Formula  Symmetry  Case  Theory  Electron work function [eV]
Mg2La3Pt2AuIn(010) surface  Amm2  13.2 Å film  HISS  2.75
Sc2InN  -  slab model of the (10-10) surface, about 14 Å thick (on the ordered crystal's own axes)  LDA  3.32